{"compound": "calcium difluoride", "space_group": "Fm-3m", "system": "fluorite structure, (111)[11-2] shear, other stress components relaxed", "method": "r²SCAN", "remark": "past the first instability in r2SCAN", "deformation energy (17.5% strain in shear) [meV/atom]": 61.1, "deformation energy (21% strain in shear) [meV/atom]": 85.8, "deformation energy (24.5% strain in shear) [meV/atom]": 111.4, "deformation energy (25.4% strain in shear) [meV/atom]": 117.9, "deformation energy (26.2% strain in shear) [meV/atom]": 123.4, "deformation energy (27.1% strain in shear) [meV/atom]": 129.4}
{"compound": "aluminium nitride", "space_group": "P63mc", "system": "ordered alloy with Be substituting for 1 of 8 Al atoms, wurtzite, charge-neutral Al7BeN8 supercell, space group P3m1, uniaxial tension along [0001], other stress components relaxed", "method": "r²SCAN", "deformation energy ΔE at 1% strain in tension [meV/atom]": 0.6, "deformation energy ΔE at 2.5% strain in tension [meV/atom]": 3.9, "deformation energy ΔE at 5% strain in tension [meV/atom]": 17.5, "deformation energy ΔE at 7.5% strain in tension [meV/atom]": 43.9, "deformation energy ΔE at 8.8% strain in tension [meV/atom]": 62.0, "deformation energy ΔE at 10% strain in tension [meV/atom]": 83.0}
{"compound": "lithium metatantalate", "space_group": "R3c", "system": "LiNbO3 structure, under uniaxial tensile stress along [0001]", "method": "r²SCAN", "deformation energy ΔE at 1% strain in tension [meV/atom]": 0.8, "deformation energy ΔE at 2.5% strain in tension [meV/atom]": 4.8, "deformation energy ΔE at 5% strain in tension [meV/atom]": 18.9, "deformation energy ΔE at 7.5% strain in tension [meV/atom]": 41.8, "deformation energy ΔE at 10% strain in tension [meV/atom]": 72.6, "deformation energy ΔE at 12.5% strain in tension [meV/atom]": 110.0}
{"compound": "aluminium", "space_group": "Fm-3m", "system": "under uniaxial strain perpendicular to (100), in-plane lattice parameters fixed", "method": "r²SCAN", "deformation energy ΔE at 18% strain in tension [meV/atom]": 149.9, "deformation energy ΔE at 21% strain in tension [meV/atom]": 190.6}
{"compound": "LiNbO3", "space_group": "R3c", "system": "LiNbO3-type structure, in uniaxial strain normal to (11-20), lateral lattice held", "method": "r²SCAN", "deformation energy ΔE at 12% strain in tension [meV/atom]": 59.7}
{"compound": "gallium monoarsenide", "space_group": "F-43m", "system": "tensile axis ∥ [211], all other σ_ij = 0", "method": "r²SCAN", "deformation energy ΔE at 1% strain in tension [meV/atom]": 0.9, "deformation energy ΔE at 2.5% strain in tension [meV/atom]": 5.3, "deformation energy ΔE at 5% strain in tension [meV/atom]": 20.5, "deformation energy ΔE at 7.5% strain in tension [meV/atom]": 44.7, "deformation energy ΔE at 10% strain in tension [meV/atom]": 76.5, "deformation energy ΔE at 12.5% strain in tension [meV/atom]": 114.5}
{"compound": "molybdenum", "space_group": "Im-3m", "system": "hydrostatic tensile loading", "method": "r²SCAN", "remark": "past the first instability in r2SCAN", "elastic strain energy per atom at an average linear strain of 18% [meV/atom]": 2238.7, "elastic strain energy per atom at an average linear strain of 20% [meV/atom]": 2607.8}
{"compound": "nickel monosilicide", "space_group": "Pnma", "system": "MnP structure with b < a < c, under (001) biaxial tension, equal in-plane strains, zero out-of-plane normal stress", "method": "r²SCAN", "strain energy at 0.8% biaxial strain [meV/atom]": 1.6, "strain energy at 2% biaxial strain [meV/atom]": 9.4, "strain energy at 4% biaxial strain [meV/atom]": 34.4, "strain energy at 6% biaxial strain [meV/atom]": 69.7, "strain energy at 8% biaxial strain [meV/atom]": 110.1, "strain energy at 9% biaxial strain [meV/atom]": 132.5}
{"compound": "copper", "space_group": "Fm-3m", "system": "under uniaxial strain perpendicular to (111), in-plane lattice parameters fixed", "method": "r²SCAN", "deformation energy ΔE at 1.2% strain in tension [meV/atom]": 1.5, "deformation energy ΔE at 3% strain in tension [meV/atom]": 8.5, "deformation energy ΔE at 6% strain in tension [meV/atom]": 31.2, "deformation energy ΔE at 9% strain in tension [meV/atom]": 64.5, "deformation energy ΔE at 12% strain in tension [meV/atom]": 105.7, "deformation energy ΔE at 15% strain in tension [meV/atom]": 152.6}
{"compound": "tungsten silicide", "space_group": "I4/mmm", "system": "C11b phase, under uniaxial tensile stress along [110]", "method": "r²SCAN", "remark": "past the first instability in r2SCAN", "deformation energy ΔE at 27.5% strain in tension [meV/atom]": 736.7}
{"compound": "gallium mononitride", "space_group": "P63mc", "system": "ordered alloy with Fe substituting for 1 of 8 Ga atoms, wurtzite, charge-neutral Ga7FeN8 supercell, space group P3m1, uniaxial tension along [0001], other stress components relaxed", "method": "r²SCAN", "deformation energy ΔE at 13.9% strain in tension [meV/atom]": 199.1, "deformation energy ΔE at 15% strain in tension [meV/atom]": 224.1, "deformation energy ΔE at 15.6% strain in tension [meV/atom]": 238.5, "deformation energy ΔE at 16.2% strain in tension [meV/atom]": 252.7, "deformation energy ΔE at 17.5% strain in tension [meV/atom]": 279.0}
{"compound": "trisilicon tetranitride", "space_group": "P63/m", "system": "β-Si3N4-type phase, tensile loading in the [10-10] direction, all other stresses zero", "method": "r²SCAN", "deformation energy ΔE at 22.5% strain in tension [meV/atom]": 510.0}
{"compound": "ruthenium monoaluminide", "space_group": "Pm-3m", "system": "under equibiaxial tensile strain in the (111) plane, relaxed along the normal", "method": "r²SCAN", "remark": "run without spin, though a magnetic state lies lower at the highest stress; past the first instability in r2SCAN", "strain energy at 10% biaxial strain [meV/atom]": 299.9, "strain energy at 12% biaxial strain [meV/atom]": 411.8, "strain energy at 14% biaxial strain [meV/atom]": 533.7, "strain energy at 16% biaxial strain [meV/atom]": 663.0, "strain energy at 18% biaxial strain [meV/atom]": 797.3, "strain energy at 20% biaxial strain [meV/atom]": 934.6}
{"compound": "Si", "space_group": "Fd-3m", "system": "ordered alloy with As on 1 of 16 Si sites, neutral Si15As cell of symmetry F-43m, in tension along [111], other stresses relaxed", "method": "r²SCAN", "deformation energy ΔE at 1% strain in tension [meV/atom]": 0.9, "deformation energy ΔE at 2.5% strain in tension [meV/atom]": 5.7, "deformation energy ΔE at 5% strain in tension [meV/atom]": 23.0, "deformation energy ΔE at 7.5% strain in tension [meV/atom]": 51.6, "deformation energy ΔE at 10% strain in tension [meV/atom]": 90.4, "deformation energy ΔE at 12.5% strain in tension [meV/atom]": 136.9}
{"compound": "carbon", "space_group": "Fd-3m", "system": "ordered alloy with Ga substituting for 1 of 16 C atoms, cell formula C15Ga, SG F-43m, charge 0, shear plane (111), shear direction [11-2], other σ_ij = 0", "method": "r²SCAN", "deformation energy (1.4% strain in shear) [meV/atom]": 1.0, "deformation energy (3.5% strain in shear) [meV/atom]": 6.5, "deformation energy (7% strain in shear) [meV/atom]": 26.8, "deformation energy (10.5% strain in shear) [meV/atom]": 61.2, "deformation energy (14% strain in shear) [meV/atom]": 108.9, "deformation energy (17.5% strain in shear) [meV/atom]": 168.4}
{"compound": "Ge", "space_group": "Fd-3m", "system": "in biaxial tension in (100), equal strains in the plane, free along its normal", "method": "r²SCAN", "strain energy at 20% biaxial strain [meV/atom]": 437.2}
{"compound": "carborundum", "space_group": "P63mc", "system": "4H structure, uniaxial strain ⊥ (10-10), zero transverse strain", "method": "r²SCAN", "deformation energy ΔE at 16.8% strain in tension [meV/atom]": 354.9, "deformation energy ΔE at 18% strain in tension [meV/atom]": 396.6, "deformation energy ΔE at 19.5% strain in tension [meV/atom]": 445.9, "deformation energy ΔE at 21% strain in tension [meV/atom]": 491.8}
{"compound": "hafnium dioxide", "space_group": "P21/c", "system": "baddeleyite phase, a < b < c, β = 100°, uniaxial compression along [100], all other stress components relaxed", "method": "r²SCAN", "elastic strain energy per atom under a compressive strain of 12% [meV/atom]": 100.6, "elastic strain energy per atom under a compressive strain of 14% [meV/atom]": 127.4}
{"compound": "indium monoantimonide", "space_group": "F-43m", "system": "tensile axis ∥ [100], all other σ_ij = 0", "method": "r²SCAN", "deformation energy ΔE at 30% strain in tension [meV/atom]": 376.4, "deformation energy ΔE at 32.5% strain in tension [meV/atom]": 424.9}
{"compound": "wolfram", "space_group": "Im-3m", "system": "under equibiaxial tensile strain in the (111) plane, relaxed along the normal", "method": "r²SCAN", "strain energy at 0.8% biaxial strain [meV/atom]": 3.6, "strain energy at 2% biaxial strain [meV/atom]": 22.0, "strain energy at 4% biaxial strain [meV/atom]": 85.1, "strain energy at 6% biaxial strain [meV/atom]": 186.1, "strain energy at 8% biaxial strain [meV/atom]": 320.3, "strain energy at 10% biaxial strain [meV/atom]": 482.5}
{"compound": "iridium", "space_group": "Fm-3m", "system": "tensile axis ∥ [210], all other σ_ij = 0", "method": "r²SCAN", "deformation energy ΔE at 1% strain in tension [meV/atom]": 2.5, "deformation energy ΔE at 2.5% strain in tension [meV/atom]": 14.7, "deformation energy ΔE at 5% strain in tension [meV/atom]": 54.3, "deformation energy ΔE at 7.5% strain in tension [meV/atom]": 112.0}
{"compound": "TiSi2", "space_group": "Fddd", "system": "C54 structure, axes b < a < c, in biaxial tension in (010), equal strains in the plane, free along its normal", "method": "r²SCAN", "strain energy at 0.8% biaxial strain [meV/atom]": 2.1, "strain energy at 2% biaxial strain [meV/atom]": 12.7, "strain energy at 4% biaxial strain [meV/atom]": 47.7, "strain energy at 6% biaxial strain [meV/atom]": 100.3, "strain energy at 8% biaxial strain [meV/atom]": 165.5}
{"compound": "tantalum(III) nitride", "space_group": "Fm-3m", "system": "tensile axis ∥ [110], all other σ_ij = 0", "method": "r²SCAN", "remark": "in r2SCAN the structure is unstable, or nearly so, even before it's strained", "deformation energy ΔE at 1% strain in tension [meV/atom]": 0.5, "deformation energy ΔE at 2.5% strain in tension [meV/atom]": 3.4, "deformation energy ΔE at 5% strain in tension [meV/atom]": 13.8, "deformation energy ΔE at 6.2% strain in tension [meV/atom]": 20.6, "deformation energy ΔE at 6.9% strain in tension [meV/atom]": 24.4, "deformation energy ΔE at 7.2% strain in tension [meV/atom]": 26.2}
{"compound": "Ta", "space_group": "Im-3m", "system": "in uniaxial strain normal to (110), lateral lattice held", "method": "r²SCAN", "deformation energy ΔE at 1.2% strain in tension [meV/atom]": 2.3, "deformation energy ΔE at 3% strain in tension [meV/atom]": 14.3, "deformation energy ΔE at 6% strain in tension [meV/atom]": 54.1}